Simulation summary

Calculations on CF$_2$ adsorbed on bare W-terminated WC(0001) (non-dissociative adsorption, θ = 1.14 nm⁻²) with r²SCAN+rVV10 (remark: at best metastable, as a reacted form is lower in r2SCAN+rVV10) yield a slab deformation energy of 0.12 eV, an energy cost of distorting the adsorbate from its free geometry to its adsorbed geometry of 0.57 eV, an adsorbate-surface interaction energy E$_{int}$ at the adsorbed geometry of -3.60 eV, an E$_c$^nl contribution to E$_{ads}$ of -0.27 eV, a ΔZPE of adsorption of 0.03 eV and a highest harmonic vibrational frequency of the adsorbate of 839 1/cm.

Calculations on aniline adsorbed on a free monolayer of MoSe2 (non-dissociative adsorption, θ = 0.66 nm⁻²) with r²SCAN+rVV10 yield a slab deformation energy of 0.00 eV, an energy cost of distorting the adsorbate from its free geometry to its adsorbed geometry of 0.00 eV, an adsorbate-surface interaction energy E$_{int}$ at the adsorbed geometry of -0.63 eV and an E$_c$^nl contribution to E$_{ads}$ of -0.40 eV.

Calculations on N$_2$H$_4$ on the aminated (001) surface of monoclinic HfO$_2$, carrying 3.8 bridging NH$_2$ and 3.8 bridging OH groups per nm² (non-dissociative adsorption, θ = 0.95 nm⁻²) with r²SCAN+rVV10 (remark: the surface is metastable, as it has a lower form) yield a slab deformation energy of 0.20 eV, an energy cost of distorting the adsorbate from its free geometry to its adsorbed geometry of 0.01 eV, an adsorbate-surface interaction energy E$_{int}$ at the adsorbed geometry of -1.41 eV, an E$_c$^nl contribution to E$_{ads}$ of -0.25 eV, a ΔZPE of adsorption of 0.10 eV and a highest harmonic vibrational frequency of the adsorbate of 3526 1/cm.

Calculations on SiMe3Cl adsorbed on bare Si(111), with adatoms and rest atoms (2×2) (non-dissociative adsorption, θ = 0.65 nm⁻²) with r²SCAN+rVV10 (remark: at best metastable, as a reacted form is lower in r2SCAN+rVV10) yield a slab deformation energy of 0.00 eV, an energy cost of distorting the adsorbate from its free geometry to its adsorbed geometry of 0.01 eV, an adsorbate-surface interaction energy E$_{int}$ at the adsorbed geometry of -0.47 eV and an E$_c$^nl contribution to E$_{ads}$ of -0.28 eV.

With r²SCAN+rVV10, we obtain for MgCp2 adsorbed on bare monoclinic ZrO2(-111) (non-dissociative adsorption, θ = 0.75 nm⁻²) (remark: partly dissociated, with a bond stretched by over 18%) a slab deformation energy of 1.64 eV, an energy cost of distorting the adsorbate from its free geometry to its adsorbed geometry of 3.37 eV, an adsorbate-surface interaction energy E$_{int}$ at the adsorbed geometry of -7.51 eV and an E$_c$^nl contribution to E$_{ads}$ of -0.86 eV.

Calculations on SiMe3Cl adsorbed on InP(100)-(2×2), ending in P dimers with one H each (non-dissociative adsorption, θ = 0.72 nm⁻²) with r²SCAN+rVV10 yield a slab deformation energy of 0.01 eV, an energy cost of distorting the adsorbate from its free geometry to its adsorbed geometry of 0.01 eV, an adsorbate-surface interaction energy E$_{int}$ at the adsorbed geometry of -0.57 eV and an E$_c$^nl contribution to E$_{ads}$ of -0.33 eV.

Calculations on RuCp2 adsorbed on amorphous Ta2O5 with 4.7 OH per nm² (coverage 0.79 per nm², intact) with r²SCAN+rVV10 (remark: one small patch, and a learned potential made the glass; the surface is metastable, as it has a lower form) yield a slab deformation energy of 0.13 eV, an energy cost of distorting the adsorbate from its free geometry to its adsorbed geometry of 0.01 eV, an adsorbate-surface interaction energy E$_{int}$ at the adsorbed geometry of -1.27 eV and an E$_c$^nl contribution to E$_{ads}$ of -0.58 eV.

Calculations on SiMe3(NMe2) adsorbed on Pt(111), with a quarter layer of O in fcc hollows (2×2) (non-dissociative adsorption, θ = 0.94 nm⁻²) with r²SCAN+rVV10 yield a slab deformation energy of 0.03 eV, an energy cost of distorting the adsorbate from its free geometry to its adsorbed geometry of 0.38 eV, an adsorbate-surface interaction energy E$_{int}$ at the adsorbed geometry of -1.65 eV and an E$_c$^nl contribution to E$_{ads}$ of -0.64 eV.